Relaxed structures from a DFT study of interstitial H near the interface of HfO2 on GaAs(110)

They can include metastable forms and reference structures, such as a clean host or a free molecule. Learned potentials proposed many of the starting structures, and made any amorphous part.

A periodic cell (As48Ga48H5Hf39O78, charge -1), relaxed in r2SCAN:
218
Lattice="11.3358 0 0 0 12.0234 0 -0.0142 0.5917 27.5038" pbc="T T T"
As 6.938 0.18 0.019
Ga 8.151 2.297 0.106
As 1.384 0.122 0.324
As 6.899 4.428 0.293
Ga 8.908 10.751 0.285
As 1.375 4.048 0.443
Ga 2.912 2.079 0.455
Ga 8.454 6.271 0.615
As 7.409 8.483 0.639
Ga 2.732 10.15 0.587
As 1.332 8.082 0.721
Ga 2.668 6.04 0.805
Ga 5.829 0.199 2.227
As 9.839 2.191 2.169
Ga 0.095 0.264 2.392
Ga 11.31 4.121 2.433
Ga 5.682 4.207 2.425
As 4.353 10.221 2.402
As 4.329 2.155 2.453
As 4.355 6.241 2.512
As 9.955 6.18 2.528
Ga 5.791 8.245 2.457
As 9.981 10.325 2.476
Ga 11.25 8.252 2.658
Ga 8.55 2.178 4.283
As 1.469 0.241 4.44
As 7.105 0.196 4.352
As 1.469 4.188 4.399
As 7.121 4.177 4.42
Ga 2.889 10.254 4.4
Ga 8.534 10.255 4.448
Ga 2.929 2.202 4.454
Ga 2.867 6.222 4.47
Ga 8.512 6.188 4.493
As 1.463 8.24 4.534
As 7.144 8.223 4.49
As 9.951 2.202 6.334
Ga 0.046 0.21 6.448
Ga 5.712 0.197 6.366
Ga 0.049 4.198 6.392
Ga 5.71 4.198 6.433
As 4.277 10.229 6.429
As 4.3 2.197 6.476
As 4.299 6.212 6.472
As 9.962 6.202 6.467
Ga 0.037 8.218 6.519
Ga 5.705 8.23 6.461
As 9.966 10.225 6.46
Ga 8.536 2.202 8.345
As 7.134 0.181 8.366
As 1.482 4.207 8.38
As 7.111 4.201 8.447
Ga 2.861 10.231 8.443
As 1.433 0.199 8.49
Ga 2.871 2.184 8.47
Ga 2.893 6.211 8.487
Ga 8.532 6.207 8.456
As 1.469 8.203 8.507
As 7.116 8.223 8.469
Ga 8.566 10.208 8.477
As 9.994 2.217 10.331
Ga 5.697 12.205 10.345
Ga 0.084 4.214 10.363
Ga 5.651 4.192 10.438
As 4.26 2.169 10.486
As 4.281 6.223 10.521
As 9.951 6.188 10.453
Ga 0.074 8.159 10.526
Ga 5.671 8.249 10.452
As 4.221 10.232 10.47
As 10.013 10.176 10.498
Ga 0.043 12.222 10.539
As 7.292 12.197 12.218
Ga 8.516 2.288 12.25
As 1.539 4.181 12.331
As 7.048 4.202 12.438
Ga 8.405 6.223 12.36
As 7.044 8.24 12.457
Ga 8.589 10.134 12.491
Ga 2.755 10.22 12.494
Ga 2.926 2.14 12.584
As 1.469 8.125 12.571
As 1.38 12.241 12.642
Ga 2.989 6.155 12.65
Ga 5.685 12.111 13.944
Ga 0.004 4.502 14.15
As 10.034 2.342 14.204
As 9.681 6.241 14.415
Ga 11.188 8.198 14.421
As 4.17 10.234 14.411
Ga 5.705 4.167 14.523
Ga 5.665 8.251 14.511
As 4.351 2.073 14.573
Ga 11.134 12.227 14.632
As 9.802 10.194 14.679
As 4.313 6.189 14.753
H 8.981 2.406 15.29
O 1.186 5.07 15.416
O 6.499 11.686 15.602
H 6.613 8.48 15.729
O 7.028 4.13 15.953
O 0.407 8.022 16.319
O 0.08 0.714 16.516
Hf 4.372 11.926 16.627
Hf 8.329 5.623 16.74
Hf 1.558 6.256 16.838
O 8.661 7.9 17.216
O 9.066 3.826 17.311
Hf 10.242 9.071 17.338
O 6.525 6.304 17.426
Hf 7.239 11.621 17.395
O 3.077 1.188 17.469
O 5.849 1.2 17.474
O 2.735 10.749 17.483
Hf 6.921 2.872 17.619
O 3.229 7.491 17.632
O 8.52 1.322 17.678
Hf 10.386 2.335 17.657
O 2.879 4.922 17.726
O 5.085 3.786 17.841
O 5.374 10.514 17.777
O 8.987 10.67 17.82
O 0.205 5.52 18.027
Hf 4.634 5.944 18.015
Hf 1.291 12.185 18.064
O 1.076 2.46 18.203
Hf 3.207 3.016 18.385
Hf 3.705 9.294 18.49
O 8.706 5.958 18.745
O 0.075 10.413 18.679
Hf 7.412 7.578 18.933
O 10.639 7.934 19.047
O 10.801 0.925 19.133
O 5.275 7.764 19.227
O 7.247 11.799 19.498
Hf 10.54 5.928 19.639
Hf 9.319 11.69 19.631
O 7.155 3.218 19.654
O 10.414 3.453 19.675
O 2.158 9.066 19.866
O 7.699 9.289 19.872
O 1.927 0.663 19.988
O 4.342 2.133 20.036
O 4.926 5.228 19.976
O 2.252 3.728 20.053
O 4.203 10.373 20.229
Hf 0.168 9.144 20.38
Hf 0.714 2.396 20.451
Hf 6.282 10.478 20.666
O 7.248 6.829 20.827
Hf 8.773 3.387 20.938
O 8.929 1.246 20.983
Hf 5.528 3.443 20.971
O 0.676 6.376 21.017
O 10.142 10.597 21.105
Hf 3.489 0.576 21.246
O 9.405 5.28 21.224
Hf 5.259 6.784 21.278
O 3.288 7.058 21.44
Hf 2.264 5.15 21.55
O 5.422 12.104 21.624
O 10.049 8.03 21.671
Hf 3.131 9.156 21.759
O 5.301 8.819 21.873
O 0.154 1.267 22.094
O 0.884 3.68 22.109
O 7.209 4.335 22.11
O 4.107 4.281 22.235
O 1.148 8.899 22.23
O 7.531 10.845 22.346
O 2.89 1.856 22.585
Hf 8.177 6.261 22.585
O 3.043 11.056 22.587
O 5.917 2.314 22.713
Hf 9.211 9.566 22.766
Hf 9.661 0.879 22.893
O 9.305 2.987 22.859
Hf 0.209 7.219 23.05
O 5.874 6.5 23.186
O 7.753 8.259 23.345
O 1.773 5.847 23.361
Hf 6.236 12.26 23.428
O 9.991 6.033 23.613
Hf 0.934 2.402 23.768
O 9.987 11.14 23.85
Hf 5.801 8.656 23.925
O 3.542 8.768 23.922
Hf 4.217 3.052 23.967
Hf 7.584 3.176 24.015
O 7.889 1.131 24.057
O 10.308 8.571 24.151
O 5.52 10.599 24.306
O 4.565 0.969 24.504
O 7.802 5.323 24.48
O 10.679 1.466 24.609
Hf 3.33 11.444 24.581
O 1.652 12.478 24.695
O 2.423 3.219 24.838
O 4.005 5.056 24.779
O 0.179 4.222 24.918
O 5.91 3.535 25.021
O 0.94 7.253 25.132
Hf 5.816 5.689 25.217
Hf 2.038 5.268 25.297
Hf 9.801 5.072 25.382
O 0.97 9.903 25.387
Hf 11.182 11.719 25.541
O 5.704 7.626 25.57
Hf 2.564 8.564 25.665
O 8.786 3.363 25.785
Hf 10.774 8.519 26.07
O 3.455 10.329 26.299
O 3.135 6.789 26.428
O 9.914 10.219 26.525
O 9.749 6.75 26.564
H 3.952 2.72 26.805
H 6.408 8.919 27.02
H 9.99 12.504 26.973

A periodic cell (As48Ga48H5Hf39O78, charge -1), relaxed in r2SCAN:
218
Lattice="11.3358 0 0 0 12.0234 0 -0.0142 0.5917 27.5038" pbc="T T T"
As 7.053 0.13 0.015
Ga 8.218 2.287 0.09
As 6.932 4.398 0.288
As 1.384 3.98 0.445
As 1.389 11.996 0.429
Ga 2.867 1.977 0.452
Ga 8.7 10.408 0.498
Ga 8.556 6.194 0.612
Ga 2.76 10.043 0.645
As 1.313 8.029 0.748
As 7.366 8.329 0.664
Ga 2.649 5.989 0.808
Ga 5.885 0.18 2.224
As 9.859 2.156 2.19
Ga 0.056 0.197 2.443
As 4.346 2.11 2.423
Ga 0.015 4.07 2.446
Ga 5.704 4.168 2.418
As 4.402 10.197 2.424
As 4.357 6.194 2.509
Ga 5.772 8.204 2.541
As 9.987 6.125 2.563
As 9.974 10.239 2.575
Ga 11.28 8.194 2.711
Ga 8.563 2.14 4.302
As 7.123 0.157 4.37
Ga 2.957 2.156 4.443
As 1.496 4.144 4.412
As 7.123 4.13 4.428
Ga 2.913 10.223 4.415
As 1.477 0.2 4.457
Ga 8.527 6.128 4.515
Ga 2.89 6.177 4.487
As 7.163 8.165 4.531
Ga 8.533 10.205 4.528
As 1.499 8.2 4.566
As 9.966 2.171 6.346
Ga 5.722 0.167 6.38
Ga 0.07 4.162 6.404
Ga 5.719 4.159 6.446
As 4.292 10.197 6.444
Ga 0.061 0.18 6.472
As 4.306 2.16 6.479
As 4.31 6.172 6.491
As 9.981 6.165 6.479
Ga 0.054 8.183 6.541
Ga 5.708 8.19 6.49
As 9.984 10.191 6.506
Ga 8.547 2.177 8.357
As 1.491 4.18 8.393
As 7.146 12.179 8.372
Ga 2.878 2.159 8.475
As 7.121 4.173 8.453
Ga 2.9 6.184 8.504
Ga 8.542 6.18 8.466
As 1.48 8.176 8.524
As 7.126 8.196 8.486
Ga 2.869 10.205 8.456
Ga 8.574 10.182 8.509
As 1.443 12.197 8.507
As 10.001 2.2 10.339
Ga 5.702 12.189 10.345
Ga 0.088 4.196 10.372
Ga 5.656 4.176 10.442
As 4.266 2.153 10.485
As 4.287 6.205 10.532
As 9.956 6.17 10.46
Ga 0.079 8.14 10.54
Ga 5.675 8.231 10.465
As 4.228 10.215 10.476
As 10.021 10.158 10.517
Ga 0.047 12.205 10.553
As 7.297 12.19 12.209
Ga 8.518 2.281 12.255
As 1.542 4.174 12.335
As 7.051 4.194 12.435
Ga 8.407 6.214 12.367
As 7.05 8.233 12.463
Ga 8.59 10.129 12.501
Ga 2.753 10.21 12.496
Ga 2.923 2.131 12.578
As 1.473 8.114 12.579
Ga 2.993 6.146 12.664
As 1.379 12.232 12.65
Ga 5.677 12.111 13.922
As 10.033 2.351 14.205
Ga 0.008 4.51 14.153
As 9.682 6.242 14.417
Ga 11.182 8.204 14.42
As 4.169 10.232 14.405
Ga 5.71 4.167 14.52
Ga 5.666 8.254 14.514
As 4.351 2.072 14.554
Ga 11.125 12.237 14.641
As 9.802 10.197 14.674
As 4.325 6.187 14.754
H 8.986 2.416 15.297
O 1.196 5.097 15.404
O 6.503 11.702 15.565
H 6.614 8.493 15.73
O 7.032 4.133 15.936
O 0.391 8.045 16.316
O 0.065 0.741 16.513
Hf 4.342 11.955 16.607
Hf 8.326 5.637 16.75
Hf 1.531 6.278 16.842
O 8.655 7.885 17.212
O 9.036 3.835 17.328
Hf 10.219 9.073 17.342
O 5.831 1.207 17.445
O 6.516 6.304 17.409
Hf 7.211 11.623 17.364
O 3.06 1.219 17.456
O 2.706 10.78 17.47
Hf 6.893 2.884 17.603
O 3.206 7.513 17.6
O 8.516 1.321 17.69
Hf 10.382 2.369 17.67
O 2.844 4.955 17.744
O 5.344 10.522 17.724
O 5.052 3.801 17.786
O 8.954 10.665 17.773
O 0.151 5.546 18.001
Hf 4.615 5.96 17.989
Hf 1.279 12.224 18.061
O 1.067 2.501 18.19
Hf 3.173 3.047 18.389
Hf 3.683 9.312 18.458
O 0.022 10.459 18.679
O 8.685 5.967 18.764
Hf 7.378 7.573 18.937
O 10.806 0.966 19.131
O 10.634 7.961 19.059
O 5.245 7.757 19.209
O 7.217 11.782 19.459
O 7.111 3.25 19.628
Hf 10.53 5.949 19.648
Hf 9.304 11.727 19.56
O 10.419 3.497 19.685
O 2.124 9.104 19.847
O 4.922 5.233 19.938
O 7.687 9.285 19.854
O 1.912 0.701 19.982
O 4.329 2.166 19.995
O 2.225 3.758 20.075
O 4.217 10.342 20.189
Hf 0.134 9.202 20.387
Hf 0.698 2.421 20.499
Hf 6.275 10.476 20.647
O 7.204 6.852 20.836
O 8.883 1.284 20.879
Hf 8.742 3.419 20.899
Hf 5.505 3.463 20.957
O 0.646 6.389 21.041
O 10.093 10.67 21.09
Hf 3.483 0.619 21.227
O 9.377 5.318 21.223
Hf 5.21 6.755 21.282
O 3.253 7.077 21.434
Hf 2.206 5.154 21.589
O 5.419 12.124 21.566
O 10.052 8.092 21.68
Hf 3.117 9.171 21.718
O 5.273 8.809 21.875
O 0.124 1.292 22.103
O 7.176 4.368 22.097
O 0.857 3.705 22.166
O 4.112 4.359 22.223
O 1.132 8.945 22.228
O 7.518 10.88 22.326
O 2.926 1.921 22.527
O 3.079 11.068 22.53
Hf 8.148 6.279 22.576
O 5.889 2.332 22.686
Hf 9.607 0.806 22.782
O 9.25 2.975 22.784
Hf 9.183 9.61 22.765
Hf 0.186 7.287 23.081
O 5.844 6.516 23.199
O 7.722 8.285 23.347
O 1.751 5.923 23.396
Hf 6.202 12.291 23.384
O 9.969 6.081 23.605
O 9.998 11.13 23.808
Hf 0.814 2.417 23.891
Hf 4.184 3.064 23.935
Hf 5.782 8.655 23.914
O 3.502 8.856 23.944
O 7.849 1.137 24.013
Hf 7.594 3.177 23.995
O 10.238 8.604 24.193
O 5.507 10.611 24.282
O 4.53 0.958 24.473
O 10.456 1.463 24.48
O 7.789 5.345 24.472
Hf 3.371 11.364 24.542
O 1.668 12.417 24.488
O 2.396 3.267 24.806
O 3.986 5.068 24.787
O 0.131 4.286 24.943
O 5.897 3.542 24.988
Hf 5.798 5.689 25.197
O 0.886 7.336 25.163
Hf 2.012 5.283 25.298
Hf 9.764 5.166 25.385
O 0.962 9.955 25.416
Hf 0.005 11.964 25.534
O 5.677 7.633 25.573
Hf 2.534 8.565 25.682
O 8.792 3.404 25.775
H 0.603 1.763 25.945
Hf 10.756 8.743 26.074
O 3.443 10.322 26.327
O 3.103 6.787 26.435
O 9.761 6.856 26.567
O 10.002 10.553 26.64
H 3.881 2.569 26.778
H 6.427 8.865 26.99

A periodic cell (As48Ga48H5Hf39O78, charge -1), relaxed in r2SCAN:
218
Lattice="11.3358 0 0 0 12.0234 0 -0.0142 0.5917 27.5038" pbc="T T T"
As 1.215 0.1 0.328
As 6.909 4.194 0.281
As 6.742 11.935 0.284
Ga 2.786 2.037 0.449
Ga 8.047 1.956 0.388
As 1.277 4.055 0.358
Ga 8.561 10.315 0.54
Ga 8.433 6.089 0.63
Ga 2.622 10.142 0.567
Ga 2.588 6.035 0.746
As 1.24 8.083 0.706
As 7.244 8.224 0.713
As 9.771 2.074 2.26
Ga 11.312 0.142 2.432
Ga 11.253 4.035 2.396
Ga 5.604 4.092 2.377
Ga 5.652 12.056 2.424
As 4.207 2.057 2.466
As 4.259 6.134 2.488
As 4.155 10.119 2.476
As 9.889 6.075 2.562
Ga 5.621 8.174 2.552
As 9.899 10.178 2.572
Ga 11.2 8.13 2.693
Ga 8.458 2.104 4.349
As 7.023 0.111 4.449
As 1.377 4.092 4.396
As 7.014 4.093 4.412
As 1.369 0.147 4.467
Ga 2.836 2.114 4.475
Ga 2.796 6.109 4.476
Ga 8.418 6.092 4.51
As 7.049 8.137 4.526
Ga 2.749 10.14 4.478
Ga 8.444 10.16 4.532
As 1.377 8.112 4.581
As 9.869 2.136 6.373
Ga 5.631 4.121 6.445
Ga 11.302 4.131 6.402
Ga 5.627 12.148 6.437
Ga 11.294 0.143 6.481
As 4.214 2.123 6.492
As 4.223 6.131 6.48
As 9.864 6.124 6.484
Ga 5.619 8.154 6.5
As 9.893 10.147 6.511
As 4.195 10.154 6.462
Ga 11.281 8.127 6.555
Ga 8.463 2.15 8.382
As 1.409 4.156 8.384
As 7.067 12.149 8.405
Ga 2.795 2.135 8.487
As 7.035 4.142 8.455
Ga 8.453 6.147 8.48
Ga 2.822 6.155 8.497
As 1.399 8.145 8.521
As 7.045 8.167 8.491
Ga 2.785 10.176 8.472
Ga 8.495 10.151 8.521
As 1.363 12.171 8.508
As 9.939 2.183 10.343
Ga 0.024 4.18 10.376
Ga 5.585 4.155 10.447
Ga 5.629 12.17 10.368
As 4.194 2.135 10.493
As 4.221 6.187 10.519
As 9.893 6.153 10.457
Ga 0.016 8.122 10.543
Ga 5.603 8.217 10.472
As 9.96 10.139 10.518
As 4.155 10.198 10.486
Ga 11.32 12.189 10.564
As 7.248 12.18 12.207
Ga 8.465 2.271 12.259
As 1.487 4.163 12.337
As 7 4.187 12.427
Ga 8.35 6.209 12.361
As 6.995 8.228 12.459
Ga 8.541 10.121 12.507
Ga 2.703 10.209 12.512
Ga 2.875 2.126 12.594
Ga 2.937 6.136 12.648
As 1.428 8.11 12.57
As 1.328 12.23 12.659
Ga 5.65 12.11 13.931
As 9.978 2.342 14.201
Ga 11.284 4.498 14.151
As 9.646 6.254 14.394
Ga 11.152 8.204 14.412
As 4.132 10.236 14.415
Ga 5.685 4.178 14.52
Ga 5.62 8.254 14.508
As 4.327 2.079 14.557
As 4.275 6.19 14.732
As 9.77 10.201 14.672
Ga 11.093 12.244 14.661
H 8.925 2.413 15.281
O 1.116 5.071 15.425
O 6.506 11.694 15.556
H 6.57 8.481 15.723
O 7.035 4.159 15.913
O 0.394 8.041 16.292
O 0.073 0.753 16.52
Hf 4.351 11.959 16.611
Hf 8.336 5.652 16.733
Hf 1.548 6.276 16.818
O 8.678 7.923 17.188
O 9.065 3.854 17.29
Hf 10.249 9.106 17.326
O 3.051 1.231 17.426
O 5.843 1.215 17.419
O 6.546 6.331 17.397
Hf 7.232 11.633 17.353
O 2.741 10.796 17.484
Hf 6.925 2.884 17.57
O 2.894 4.952 17.647
O 3.23 7.515 17.598
O 8.518 1.339 17.654
Hf 10.368 2.365 17.683
O 5.378 10.533 17.724
O 5.096 3.816 17.801
O 9.005 10.721 17.779
Hf 4.644 5.986 17.956
O 0.239 5.56 18.066
Hf 1.29 12.224 18.078
O 1.064 2.502 18.212
Hf 3.2 3.059 18.333
Hf 3.725 9.312 18.449
O 0.103 10.45 18.631
O 8.724 5.996 18.745
Hf 7.435 7.627 18.913
O 10.658 7.986 19.037
O 10.793 0.953 19.146
O 5.321 7.818 19.183
O 7.219 11.824 19.454
O 7.176 3.184 19.579
Hf 9.279 11.732 19.606
O 10.38 3.475 19.692
Hf 10.552 5.988 19.655
O 2.177 9.104 19.835
O 7.802 9.354 19.805
O 4.311 2.168 19.92
O 4.884 5.306 19.891
O 1.939 0.712 20.006
O 2.265 3.823 20.011
O 4.257 10.314 20.179
Hf 0.198 9.229 20.347
Hf 0.727 2.488 20.426
Hf 6.309 10.449 20.625
O 7.294 6.971 20.83
Hf 5.535 3.506 20.856
O 8.891 1.299 20.982
Hf 8.694 3.443 20.981
O 0.707 6.455 21.034
O 10.178 10.693 21.072
Hf 3.544 0.711 21.232
O 9.436 5.302 21.23
Hf 5.318 6.754 21.271
O 3.353 7.135 21.388
Hf 2.317 5.237 21.518
O 10.129 8.145 21.64
O 5.425 12.015 21.561
Hf 3.19 9.211 21.701
O 7.1 4.518 21.825
O 5.342 8.82 21.892
O 0.143 1.407 22.086
O 0.931 3.799 22.094
O 4.16 4.41 22.186
O 1.198 9.02 22.211
O 7.59 10.898 22.289
O 5.714 2.251 22.429
O 2.87 1.963 22.547
O 3.099 11.122 22.542
Hf 8.194 6.242 22.571
Hf 9.24 9.63 22.718
Hf 9.662 0.949 22.832
O 9.171 3.044 22.944
Hf 0.286 7.349 23.023
O 5.96 6.522 23.187
O 7.794 8.309 23.325
Hf 6.28 12.348 23.33
O 1.96 6.052 23.367
O 10.081 6.162 23.486
Hf 1.019 2.518 23.725
O 10.088 11.22 23.776
Hf 4.396 3.078 23.864
Hf 5.867 8.665 23.919
O 3.543 8.881 23.957
O 7.939 1.103 24.067
O 10.286 8.677 24.168
O 5.581 10.645 24.254
O 4.624 0.992 24.442
O 8 5.332 24.499
Hf 3.458 11.405 24.524
O 10.707 1.579 24.612
O 0.411 4.331 24.74
O 1.735 12.474 24.662
Hf 8.177 3.079 24.753
O 2.583 3.228 24.784
O 6.212 3.458 24.815
O 4.216 4.998 24.818
Hf 2.212 5.253 25.207
Hf 6.039 5.646 25.15
O 0.775 7.243 25.19
Hf 10.209 5.477 25.369
O 0.927 9.94 25.352
Hf 11.306 11.787 25.385
O 5.831 7.577 25.547
Hf 2.497 8.577 25.633
O 9.431 3.9 26.058
Hf 10.674 8.74 26.097
O 3.396 10.32 26.305
H 8.394 1.971 26.356
O 3.121 6.827 26.38
O 9.924 10.559 26.604
O 9.678 7.026 26.651
H 3.858 2.597 26.835
H 6.313 8.81 27.035

A periodic cell (As48Ga48H5Hf39O78, charge -1), relaxed in r2SCAN:
218
Lattice="11.3358 0 0 0 12.0234 0 -0.0142 0.5917 27.5038" pbc="T T T"
As 7.233 0.291 0.011
Ga 8.508 2.506 0.113
As 1.265 0.12 0.31
As 6.885 4.405 0.27
Ga 2.88 2.046 0.446
As 1.412 4.049 0.472
Ga 8.723 10.435 0.488
Ga 8.487 6.202 0.591
Ga 2.679 10.165 0.576
As 1.319 8.085 0.718
As 7.356 8.385 0.651
Ga 2.685 6.043 0.814
Ga 5.951 0.239 2.168
As 9.881 2.167 2.338
Ga 0.065 0.229 2.439
As 4.349 2.125 2.424
Ga 5.689 4.19 2.405
As 4.364 10.293 2.356
Ga 0.018 4.082 2.472
As 9.966 6.133 2.527
As 4.375 6.245 2.519
Ga 5.739 8.285 2.505
As 10.002 10.252 2.562
Ga 11.274 8.189 2.694
As 7.121 0.182 4.37
Ga 2.96 2.177 4.445
Ga 8.565 2.163 4.385
As 1.514 4.181 4.419
As 7.117 4.154 4.423
Ga 2.923 10.257 4.394
As 1.486 0.219 4.451
Ga 2.904 6.21 4.494
Ga 8.511 6.163 4.485
As 1.507 8.225 4.545
As 7.148 8.213 4.5
Ga 8.542 10.237 4.509
Ga 5.723 0.18 6.377
As 9.975 2.196 6.4
Ga 0.073 4.192 6.402
Ga 5.721 4.182 6.441
As 4.293 10.211 6.435
Ga 0.063 0.199 6.465
As 4.312 2.179 6.48
As 4.32 6.198 6.498
As 9.973 6.193 6.457
Ga 0.057 8.206 6.522
Ga 5.719 8.214 6.479
As 9.986 10.212 6.497
Ga 8.549 2.191 8.39
As 1.494 4.199 8.394
Ga 2.87 10.216 8.447
As 7.147 12.193 8.377
As 1.448 0.187 8.503
Ga 2.88 2.175 8.472
As 7.124 4.189 8.454
Ga 2.904 6.201 8.504
Ga 8.547 6.195 8.455
As 1.478 8.19 8.515
As 7.133 8.211 8.479
Ga 8.579 10.198 8.503
Ga 5.704 12.196 10.348
As 10.005 2.208 10.365
Ga 0.092 4.205 10.373
Ga 5.66 4.185 10.44
As 4.269 2.161 10.487
As 4.291 6.215 10.534
As 9.958 6.178 10.455
Ga 0.08 8.147 10.532
Ga 5.681 8.239 10.458
As 4.231 10.22 10.472
As 10.024 10.166 10.516
Ga 0.053 12.211 10.55
As 7.295 12.189 12.223
Ga 8.518 2.28 12.273
As 1.548 4.174 12.336
As 7.053 4.196 12.438
Ga 8.41 6.216 12.361
As 7.051 8.234 12.461
Ga 8.592 10.128 12.5
Ga 2.759 10.206 12.493
Ga 2.931 2.133 12.582
As 1.473 8.114 12.576
As 1.39 12.23 12.646
Ga 2.995 6.149 12.662
Ga 5.677 12.104 13.938
Ga 0.008 4.5 14.149
As 10.044 2.336 14.216
As 9.683 6.234 14.415
Ga 11.185 8.193 14.42
As 4.169 10.223 14.411
Ga 5.706 4.162 14.516
Ga 5.672 8.248 14.514
As 4.351 2.068 14.569
Ga 11.138 12.216 14.627
As 9.803 10.187 14.679
As 4.325 6.185 14.758
H 9.003 2.392 15.315
O 1.192 5.078 15.407
O 6.489 11.679 15.592
H 6.618 8.485 15.732
O 7.026 4.124 15.941
O 0.396 8.026 16.321
O 0.074 0.705 16.51
Hf 4.355 11.926 16.623
Hf 8.325 5.619 16.741
Hf 1.542 6.26 16.838
O 8.655 7.872 17.212
O 9.054 3.819 17.308
Hf 10.225 9.057 17.341
O 6.519 6.292 17.419
Hf 7.225 11.614 17.384
O 3.06 1.187 17.462
O 5.832 1.191 17.464
O 2.715 10.747 17.475
Hf 10.373 2.327 17.64
Hf 6.902 2.865 17.6
O 3.213 7.488 17.617
O 8.508 1.314 17.66
O 2.862 4.926 17.719
O 5.065 3.78 17.819
O 5.356 10.512 17.773
O 8.972 10.659 17.794
O 0.184 5.525 18.017
Hf 4.622 5.944 17.995
Hf 1.278 12.181 18.06
O 1.063 2.465 18.195
Hf 3.181 3.023 18.378
Hf 3.685 9.287 18.477
O 0.045 10.411 18.686
O 8.689 5.936 18.756
Hf 7.397 7.559 18.94
O 10.791 0.929 19.12
O 10.607 7.925 19.056
O 5.263 7.762 19.214
O 7.24 11.784 19.481
O 7.128 3.208 19.63
Hf 10.527 5.917 19.642
Hf 9.316 11.676 19.604
O 10.405 3.464 19.662
O 7.692 9.28 19.849
O 2.129 9.054 19.853
O 1.909 0.668 19.982
O 4.309 2.142 20.014
O 4.92 5.234 19.95
O 2.225 3.753 20.051
O 4.179 10.344 20.211
Hf 0.7 2.408 20.444
Hf 0.146 9.129 20.388
Hf 6.257 10.457 20.629
O 7.233 6.837 20.841
O 8.917 1.24 20.942
Hf 8.753 3.396 20.902
Hf 5.502 3.453 20.94
O 0.648 6.398 21.025
O 10.116 10.589 21.093
Hf 3.464 0.594 21.24
O 9.398 5.28 21.234
Hf 5.242 6.771 21.279
O 3.267 7.057 21.436
Hf 2.226 5.17 21.562
O 5.399 12.09 21.573
O 10.014 8.028 21.696
Hf 3.103 9.15 21.741
O 5.276 8.81 21.867
O 0.14 1.278 22.082
O 0.843 3.702 22.108
O 7.181 4.344 22.072
O 4.087 4.31 22.214
O 1.122 8.904 22.232
O 7.494 10.82 22.32
O 2.849 1.889 22.552
Hf 8.182 6.261 22.608
O 3.03 11.059 22.56
O 5.854 2.307 22.66
Hf 9.173 9.57 22.749
Hf 9.633 0.891 22.849
O 9.285 2.976 22.804
Hf 0.155 7.226 23.094
O 5.83 6.508 23.193
O 1.733 5.873 23.386
O 7.73 8.256 23.356
Hf 6.205 12.256 23.377
O 9.968 6.053 23.659
Hf 0.894 2.43 23.756
O 9.996 11.143 23.801
Hf 4.179 3.055 23.934
Hf 7.532 3.179 23.941
Hf 5.784 8.64 23.915
O 3.517 8.803 23.927
O 7.858 1.119 23.969
O 10.259 8.62 24.186
O 5.501 10.597 24.292
O 4.542 0.953 24.459
O 7.751 5.328 24.474
O 10.672 1.441 24.605
Hf 3.363 11.385 24.557
O 1.691 12.474 24.655
O 2.391 3.213 24.834
O 3.962 5.046 24.773
O 0.141 4.204 24.927
O 5.866 3.53 24.978
Hf 5.782 5.677 25.213
O 0.884 7.287 25.18
Hf 1.997 5.246 25.308
O 0.986 9.903 25.306
Hf 11.283 11.664 25.39
Hf 9.738 4.978 25.474
O 8.717 3.258 25.579
O 5.67 7.627 25.57
Hf 2.556 8.538 25.668
Hf 10.726 8.561 26.093
O 3.429 10.316 26.311
O 3.118 6.769 26.422
O 9.67 6.854 26.532
O 10.03 10.432 26.61
H 3.905 2.598 26.783
H 6.418 8.965 26.976
H 9.836 4.291 27.362
